Simulation summary

## lone iridium adatom at a B step on Ir(111) whose edge has bismuth in every second site
PBEsol results
remark: the adatom is metastable, as it's lower once it enters or rearranges the surface; the added element's arrangement is assumed
energy at the lower step edge relative to the terrace: -1.018 eV

## hydroxylated monoclinic HfO<sub>2</sub> (-111) facet with 2.3 terminal OH and 2.3 μ-OH groups per nm², C atom (bonded to 3 H and C; one of 3 alike) of intact adsorbed NEt3, surface coverage 0.76 nm⁻²
r2SCAN ΔSCF on r2SCAN+rVV10 geometries results
remark: its lab check passed, but had no case like this
C 1s core-electron binding energy (CEBE) from the adsorbate-free substrate's vacuum level on a scale anchored to one measured line: 290.29 eV